We ran HSE06 on a N interstitial neighboring a Cl-for-C substitution (N_i–Cl_C) in 4H-SiC (lowest formation energy configuration for each q) (remark: a charge isn't stable at this strain; not checked against measurements) and found that its change in formation energy at a hydrostatic volume change of -1.5% (charge -1, Fermi level at the valence band top) is 376 meV, its change in formation energy at a hydrostatic volume change of +1.5% (charge -1, Fermi level at the valence band top) is -370 meV, its change in formation energy at -2% biaxial strain in the (001) plane (charge -1, Fermi level at the valence band top) is 1053 meV, its change in formation energy at -1% strain under uniaxial stress along [100] in the most favourable orientation (charge -1, Fermi level at the valence band top) is -59 meV and its change in formation energy at +1% strain under uniaxial stress along [100] in the most favourable orientation (charge -1, Fermi level at the valence band top) is -372 meV.